PBEsol gives the band of the Hf-O stretch of OH bonded to Hf (mixed with the motion of the slab's own bonds; the highest in wavenumber of 3 such; one mode per cell) at the reacting site before the step Hf-O-H* + ZnEt2 → Hf-O-ZnEt* + C2H6 (earlier: HfCl4 binds at O-H and loses Cl as HCl, then H2O replaces the grafted group's Cl with OH, releasing HCl (three times)) on α-cristobalite SiO2(101) with 4.9 single silanols per nm² (1.6 nm² cell) a mean length of the stretching bonds of 1.915 Å.